Computed values

Formula  Symmetry  Functional  Result
ScCuBi2Se5  Cmc21, #36  r²SCAN+rVV10  electron effective mass 0.27 electron masses
BaSeHF  Amm2, #38  r²SCAN shifted to the HSE06 gap  refractive index at long wavelengths 1.87; electronic permittivity 3.49; refractive index at 589 nm 1.92; birefringence at long wavelengths 0.019; birefringence at 589 nm 0.028; Abbe number 25
C13H19AlCl2N2  C2/c  r²SCAN+rVV10  electron effective mass 19.00 electron masses
AlGaMgF6  P312, #149  r²SCAN  distance to the next valence band 2.59 eV
Ge5Si11  Cm  r²SCAN  hole mass (along b) 0.19 m_e; hole mass (at 13° from the normal to the ab plane) 0.31 m_e; hole mass (at 13° from a) 0.52 m_e
SnAg4Y3S8  R-3m, #166  r²SCAN  states at the Fermi level per eV per atom of its element (Ag 4d) 0.024; states at the Fermi level per eV per atom of its element (Y 4d) 0.061; states at the Fermi level per eV per atom of its element (Sn 5s) 0.40; states at the Fermi level per eV per atom of its element (Sn 5p) 0.039; states at the Fermi level per eV per atom of its element (S 3p) 0.081
Cu3Mn2Sb4  P63/mmc, #194  r²SCAN  states at the Fermi level per eV per atom of its element (Mn 3d) 0.36; states at the Fermi level per eV per atom of its element (Cu 3d) 0.075; states at the Fermi level per eV per atom of its element (Sb 5s) 0.030; states at the Fermi level per eV per atom of its element (Sb 5p) 0.28
RbEuSe2O8  C2/m, #12  r²SCAN  gap slope with pressure 24.1 meV/GPa; computed gap slope with log volume -0.33 eV; computed least direct gap slope with log volume -0.41 eV; log moment slope with log volume 0.00; hydrostatic bulk modulus 13.9 GPa